DFT results

| Compound | Space group | Case | Theory | Remark | Result |
|---|---|---|---|---|---|
| the reaction CH3CNCH3* → CH3N* + CH3C* on Al-terminated NiAl(100) | - | - | r2SCAN+rVV10//rev-vdW-DF2 | not checked against measurements | surface reaction energy ΔE, each adsorbate in its own cell 0.11 eV |
| Al-terminated Ni2Al3(10-11) slab with adsorbed cyclo[C(CH2CH3)CH2CH2CH2CH2] | - | - | RPBE//rev-vdW-DF2 | the same calculation in rev-vdW-DF2 missed its lab check | ΔEf [CH4(g)/H2(g) reference] 6.29 eV |
| monoclinic ZrO2 | - | C interstitial, net magnetization 0 μB (q = 0), 1 μB (q = -1), metastable geometry for q = 0 | DFT-HSE06 | one charge is never the lowest (negative U); such energies were too low in their lab check | vertical optical emission energy, conduction band to defect, charge 0 before capture 0.15 eV; vertical optical ionization energy, electron to the conduction band, initial charge state -1 3.09 eV |
| Zr(NMe2)4 adsorbed on hydroxylated monoclinic HfO2(001), with 7.6 bridging OH per nm² | - | molecularly adsorbed at 0.95 per nm² | HSE06-D3//r2SCAN+rVV10 | not checked against measurements; at best metastable, as a reacted form is lower in r2SCAN+rVV10 | E_ads (negative for stable adsorption) -2.54 eV |
| amorphous In2O3 | - | H atom (of a hydroxyl; nearest O at 0.974 and 2.05 Å; its O has In at 2.19 Å (which has 5 O), In at 2.31 Å (6 O), In at 2.47 Å (5 O)) at interstitial H (charge +1; as a hydroxyl; nearest metals In at 2.6 Å, In at 2.7 Å, In at 3.1 Å, In at 3.3 Å and In at 3.4 Å) | LAK on r2SCAN geometries | such values missed their lab check, which had only other elements; a learned potential made the glass; includes a lasting rearrangement of the glass | ²H quadrupole coupling constant C_Q 0.275 MHz; η (EFG) 0.06 |
| beta-Ga2O3 | C2/m | C on O's site next to Mg on Ga's site, charge +2, spin 1/2, on the O site with 3 Ga at a mean 1.91 Å and the Ga site with 6 O at a mean 2.00 Å, about C1 symmetry, nucleus: O with 1 C at 1.40 Å and 2 Ga at 1.95 to 2.05 Å, 1.4 Å from the atom with the most spin | DD-PBE0 on HSE06 geometries | - | isotropic ¹⁷O HFCC -24.6 MHz; anisotropic part b of the ¹⁷O hyperfine interaction (A∥ = a_iso + 2b) -17.0 MHz; ¹⁷O quadrupole coupling constant 8.35 MHz; Voronoi spin population of the atom 0.094 electrons |
| rhombohedral Bi2Te3 | R-3m | Pt on Bi's site | r2SCAN+rVV10 | - | Bader charge on Pt for defect charge state q = +1 -0.27 e; Bader charge on Pt for defect charge state q = 0 -0.26 e; Bader charge on Pt for defect charge state q = -1 -0.33 e |
| InGaZnO4 in a low-density amorphous state at 4.75 g/cm³ | - | H atom (neighbours Zn at 1.68 Å (which has 3 O), In at 2.13 Å (5 O); nearest O at 2.69 and 3.08 Å) at an O vacancy holding one H (charge 0; as H on metal; the missing O was bonded to 2 In and 1 Zn; nearest metals In at 2.1 Å, Zn at 2.2 Å, In at 2.4 Å, Ga at 3.1 Å and Ga at 3.8 Å) | LAK on r2SCAN geometries | not checked against measurements; a learned potential made the glass; it may ionize in a larger cell; this form is never the stable one in HSE06 | isotropic hyperfine constant A_iso of ¹H 62.3 MHz; ¹H hyperfine coupling tensor principal component (smallest in magnitude) 57.4 MHz; second-strongest principal hyperfine coupling to the hydrogen-1 nucleus 58.3 MHz; principal value of A(¹H) with the largest magnitude 71.3 MHz |
| hexagonal SiC | P63mc, No. 186 | substitutional Mo on the Si site at the Si-core 90° Shockley partial in the basal plane, 4H polytype, Burgers vector 1/3⟨1-100⟩, line along ⟨11-20⟩, glide plane (0001), core structure: glide set, with the single-period reconstruction, one defect per 12.3 Å of line | DFT-r2SCAN | this method missed its lab check in Si | segregation energy to the dislocation for charge state 0, sign chosen so that positive means attraction 1.13 eV; segregation energy to the dislocation for charge state +1, sign chosen so that positive means attraction 1.29 eV |
| quartz-type GeO2 | - | substitutional S on the O site, net magnetization 0 μB (q = +2), 1 μB (q = +1), metastable geometry for q = +1 | DFT-HSE06 | it has rearranged away from the named sites; the same atoms are lower as another defect; such values missed their lab check | E_rel (q = +2, from the q = +1 geometry) 1.68 eV; S (q = +2, from the q = +1 geometry) 87; effective mode energy in charge state +2, one-dimensional +2/+1 configuration coordinate 17 meV; E_rel (q = +1, from the q = +2 geometry) 1.62 eV; S (q = +1, from the q = +2 geometry) 97; effective mode energy in charge state +1, one-dimensional +2/+1 configuration coordinate 14 meV |
| ZnO(0001) (wurtzite, hydroxylated, 5.6 bridging OH/nm²) | - | surface O atom (bonded to 2 H and Zn; donating an H bond to O; 0.6 Å above the adsorbate-free surface's top heavy atom) beside reacted trisilylamine (split into H8NSi3 (on O and Zn) and H (on Zn)), adsorbate coverage of 0.92 per nm² | r2SCAN ΔSCF on r2SCAN+rVV10 geometries | its lab check passed, but had no case like this; the slab has an unscreened polarization field; the slab's own field lowers the top's lines by roughly 0.2 eV against the substrate's; other products may be lower | EB(O 1s) (adsorbate-free surface E_vac = 0, calibrated to one experimental line) 536.54 eV; ΔBE(O 1s) vs. the substrate peak 3.26 eV; O 1s BE shift from the substrate line (initial-state part only) 1.37 eV |
| α-quartz SiO2 | P3221 | Zr on Si's site next to Zr on Si's site, net spin 0 μB at charge 0 and 1 μB at charge -1, in a metastable form at charge 0 | DD-r2SCAN | the same atoms are lower as another defect; the pair isn't bound at some charges; such values missed their lab check | vertical optical ionization energy, electron to the conduction band, initial charge state -1 4.00 eV; vertical transition energy for radiative hole capture, initial charge state -1 6.58 eV |
| planar-constrained hexagonal h-GaN with 16.7% of the cations replaced by Be and 16.7% by Hf | - | zero pressure, one Ga32Be8Hf8N48 SQS | HSE06 on r2SCAN+rVV10 geometries | this method missed its lab check | calculated bandgap energy (counting any defect levels) 2.4 eV |
| splitting of surface-bound NH3 into surface-bound NH2 and H on the molybdenum (110) surface already carrying 2.3 ethylcyclopentadienyl ligands per square nanometer | - | slab cell with a surface area of 1.75 nm² | r2SCAN+rVV10//rev-vdW-DF2 | not checked against measurements | surface reaction energy ΔE, each adsorbate in its own cell -1.26 eV |
| amorphous In-Ga-Zn-O (In:Ga:Zn = 4:1:1) | - | In atom (neighbours O at 2.03, 2.09, 2.10, 2.20 and 2.27 Å; nearest metal Zn at 3.08 Å; 2.49 Å from the defect) at interstitial H (charge +1; as a hydroxyl; nearest metals In at 2.5 Å, In at 2.5 Å, In at 2.8 Å, In at 3.0 Å and In at 3.3 Å) | DFT-r2SCAN | not checked against measurements; a learned potential made the glass; without the cell's charged background, about 0.2 eV higher per unit of positive charge; with the core hole its sign may differ | initial-state contribution to the In 1s binding energy shift from the average over In atoms in the defect-free film 0.24 eV; change in the atom's initial-state In 1s binding energy on introducing the defect 0.43 eV |
| otherwise H-terminated Si(110) | - | band of the bend of SiH bonded to three Si (2 modes per cell) beside the reacting site before the step Si2H6(g) → SiH3* + SiH3* (at two bonded surface atoms (bare Si and bare Ge)), 1.3 nm² per periodic cell | r2SCAN+rVV10 | - | harmonic freq. (intensity-weighted avg.) 628 cm⁻¹; harmonic band position after H → D exchange 470 cm⁻¹ |
| hydrogenated a-SiC containing 42 atom % H (Si40C44H60 supercell) | - | reaction Si-CH3 + CH3OH → Si-OCH3 + CH4 of one molecule with one Si-CH3 bond, at one typical 1.89 Å bond of the attacked SiC4 unit, leaving-group C attached to 3 H and 1 Si, its other bonds at 111°, 111° and 112° to this one | PBE0-D3(BJ) on r2SCAN+rVV10 geometries | barely checked against measurements; the glass is a bond-switching model; probably about 0.2 eV too low, to judge by coupled cluster on molecules | energy of the transition state with respect to the separated reactants (free molecule and glass) 2.71 eV; barrier to reaction from the molecule's energetically most favourable state beside the bond 2.27 eV |
| amorphous In-Ga-Zn-O (In:Ga:Zn = 1:1:2) | - | Zn atom (bonded to 5 O; 3.57 Å from the defect) at an O vacancy (charge +2; the missing O was bonded to 2 In and 2 Zn; nearest metals Zn at 1.8 Å, In at 2.3 Å, In at 2.3 Å, Zn at 2.8 Å and Ga at 3.3 Å) | HSE06 on r2SCAN geometries | such values missed their lab check; a learned potential made the glass | ⁶⁷Zn C_Q 24.2 MHz |
| the reaction Sc(N(CH3)2)3(g) + SiH4(g) → ScSi(s) + CH3NCH2(g) + 2 HCN(g) + 7/2 H2(g) + 2 CH4(g) | - | - | ωB97M(2) with measured sublimation enthalpies and rev-vdW-DF2's formation energy of the solid | the same calculation in ωB97M-V missed its lab check | enthalpy of reaction at 298 K 1.62 eV |
| Sc_Ru in RuAl(110) (Al/Ru-terminated, site depth 4.2 Å) | - | - | rev-vdW-DF2 | - | Δz of Sc from the topmost clean-surface atoms (positive outward) -4.14 angstrom; off-center displacement of Sc 0.09 angstrom; d_min(Sc–Al) 2.73 angstrom; d_min(Sc–Ru) 2.83 angstrom; AIM atomic charge q_Sc 1.23 e; maximum host-atom displacement 0.25 angstrom |
| hydroxylated α-Al2O3(0001) with 15.3 bridging OH per nm² | - | reaction O-H* + Ti(OMe)4 → O-Ti(OMe)3* + MeOH (first ligand exchange), A_cell = 1.37 nm² | r2SCAN+rVV10 | this method missed its lab check on barriers; a higher saddle may lie on the way | barrier height ΔE‡ referenced to the adsorbed reactant state 0.58 eV; TS energy relative to isolated reactants -0.84 eV; ΔE‡_rev (adsorbed products → TS) 0.78 eV; overall barrier Eb (biggest climb from any state to a downstream state, up to and including desorption) 0.82 eV |
| cubic Al3Sc | Pm-3m, No. 221 | L1_2 structure, uniaxial compression along [111], all other stress components relaxed | RPBE | - | compressive Cauchy stress at a compressive strain of 12% 26.2 GPa |
| aqueous Si-Si cleavage reaction between HF and the SiH(SiH3)2-SiH3 cluster model of silicon | - | etchant at 1 mol/L, no additional explicit waters, direct adduct-free path | ωB97M-V/SMD//B3LYP-D4 | this method missed its lab check; the change with temperature is unreliable | overall free-energy barrier ΔG‡ (80 °C, largest climb from the reactants or any earlier minimum) 193.5 kJ mol⁻¹; decadic logarithm of the Eyring–Polanyi rate per bond in s⁻¹ at 80 °C with etchant at 1 mol dm⁻³ -15.8 |
| clean Pd(111) | - | C atom (in C6H18N3Ti; bonded to 3 H and N; one of 6 alike) of the adsorbed product of the step Ti(NMe2)4 → Ti(NMe2)3* + NMe2*, adsorbate coverage of 0.95 per nm² | r2SCAN ΔSCF on r2SCAN+rVV10 geometries | not checked against measurements; the product may have lower forms | core-level C 1s binding-energy shift (relative to C bonded to 3 H and N in gaseous Ti(NMe2)4, a mean over 8 such atoms, after adding the adsorbate-free surface's work function) -0.26 eV; initial-state part of the C 1s shift (relative to C bonded to 3 H and N in gaseous Ti(NMe2)4, a mean over 8 such atoms, after adding the adsorbate-free surface's work function) 1.90 eV; final-state (screening) part of the C 1s shift (relative to C bonded to 3 H and N in gaseous Ti(NMe2)4, a mean over 8 such atoms, after adding the adsorbate-free surface's work function) -2.16 eV |
| interstitial H in the SiO2/Si(110) interface region | - | within amorphous SiO2, 4.4 Å off interface 1, attached to 1 O in charge state q = +1, to 1 Si in charge state q = -1 | DFT-HSE06 | one site in one model; one charge is only metastable; its rebonding leaves an atom further out short of a bond; this method missed its lab check; includes rebonding | mass-weighted displacement ΔQ between charge states 0 and -1 6.1 amu^½ Å |
| SiH3Cl* → SiH3* + Cl* on Co/Si-terminated CoSi(100) with 0.6 iPr-dad per nm² | - | 1.56 nm² cell, iPr-dad: 1,4-diisopropyl-1,4-diazabutadiene | r2SCAN+rVV10//rev-vdW-DF2 | the same calculation in rev-vdW-DF2 missed its lab check on clean surfaces' barriers; the energy of spin polarization is rev-vdW-DF2's; the slab's lower magnetic state isn't used | reverse activation barrier from the separately adsorbed products 0.64 eV |
| hexagonal Ru | P63/mmc, No. 194 | pair of substitutional magnesium (replacing ruthenium) and interstitial oxygen atoms, 96-atom host supercell, defects separated by 1.79 Å, no host atom adjacent to both, 3 ruthenium atoms next to the oxygen | DFT-r2SCAN | not checked against measurements | Eb (positive if bound) 1.118 eV |
| MoCl4* on Si-terminated tetragonal MoSi2(112) with I* preadsorbed at 5.6 nm⁻² | - | slab cell with a surface area of 1.24 nm² | rev-vdW-DF2 | the surface itself rearranges; the layer rearranges into a higher form than its reference, and a lower one may exist; the search may have missed a lower arrangement of the layer | net Bader charge of the adsorbate -1.23 e; work-function difference between the surface with and without the adsorbate 0.23 eV; highest-frequency harmonic mode of the adsorbate 332 cm⁻¹ |
| the reaction AlH3(N(CH3)3)* → AlH2(N(CH3)3)* + H* on Al-terminated θ-CuAl2(001) precovered with 21.9 Cu per nm² | - | 1.46 nm² cell | rev-vdW-DF2 | this method missed its lab check on clean surfaces' barriers; the surface itself rearranges; the layer rearranges into a lower form than its reference; an adsorbed state may be short-lived; it may split as it lands; the layer has a lower arrangement that the search missed; counts from the reactant's rearranged layer; the layer is metastable | reaction barrier measured from the adsorbed reactant 0.05 eV |
| bare Pt(111) | - | ordered monolayer of the alcohol C4H10O (R-OH → RO* + ½ H2, R = butyl), 3.75 molecules per nm², 1 per cell | rev-vdW-DF2 | - | number of gauche defects in the tails 0 per cell; average number of bonds to the surface 1 per molecule; distance from the adsorbed molecule's O to the surface Pt it is bonded to 2.01 angstrom |
| A-type La2O3 | - | substitutional Ge on the La site paired with substitutional Ge on the La site, charge -1, spin 1/2, about C1 symmetry, nucleus: O with 1 Ge at 1.82 Å and 3 La at 2.55 to 2.63 Å, 1.82 Å from the atom with the most spin | DFT-HSE06 | this charge is never the stable one | isotropic ¹⁷O HFCC -45.2 MHz; anisotropic part b of the ¹⁷O hyperfine interaction (A∥ = a_iso + 2b) -15.3 MHz; ¹⁷O quadrupole coupling constant -4.95 MHz; quadrupole asymmetry parameter 0.33; Voronoi spin population of the atom 0.092 electrons; local s-channel spin population (PAW-sphere projection) 0.006 electrons |
| cubic Ni3Si | Pm-3m, No. 221 | Al interstitial | RPBE on r2SCAN geometries | not checked against measurements; a lower, disordered structure isn't counted; it pushes an atom of Ni off its site | E_sol(Al) vs. bulk Al 2.49 eV |